Calculations on CsKTlCl3 [#11] with DFT (r2SCAN) yield an electronic band gap at the r2SCAN level without SOC of 3.68 eV.

Calculations on Rb3ZnO3 [#12] with DFT (r2SCAN) yield a volume of 20.1 Å^3/atom.

Calculations on Fe2Al3 [I4/mmm] with DFT (r2SCAN) yield a volume of 12.4 Å^3/atom.

Calculations on Rb2YNpSe4 [P2/m] with r2SCAN+rVV10 yield an effective valence band density of states (300 K) of 5.3e+19 per cm³, a spacing between the uppermost valence band and the next one of like spin of 0.16 eV and a depth of the opposite-spin valence-band top below the VBM of 1.64 eV.

With DFT (r2SCAN), we obtain for Zr5Sb3S [P63/mcm] a 3p orbital population per S atom (occupied states) of 4.5 and an EF-referenced center of mass of the occupied S 3p partial DOS of -5.77 eV.

With DFT (r2SCAN), we obtain for Ho2Zn17 [R-3m] an unscreened intraband plasma energy of 4.48 eV, a minimum Drude plasma frequency over polarization directions of 4.40 eV, a lowest bulk plasmon energy of 12.69 eV, a localized surface plasmon resonance quality factor −ε1/ε2 at 633 nm of 0.02, a solar absorptivity of the opaque material of 35 % and a visible light transmittance of a 10 nm film of 14 %.

With hybrid DFT (HSE06), we obtain for Ra2OAtF [#12] a computed minimum direct band gap of 3.64 eV, a computed band-gap energy (incl. SOC) of 2.99 eV and a computed smallest same-k valence-to-conduction gap with SOC of 3.01 eV.

With DFT (r2SCAN), we obtain for CuCoRhS4 [P4122] a NN Co–S separation of 2.25 angstrom, a NN Cu–S separation of 2.26 angstrom and a NN Rh–S separation of 2.34 angstrom.